At the HSE level, AgAlTeS in Cc shows a computed direct band gap of 2.43 eV, a bandgap calculated with spin–orbit coupling (SOC) of 2.37 eV and a computed lowest direct energy gap with spin–orbit effects of 2.37 eV.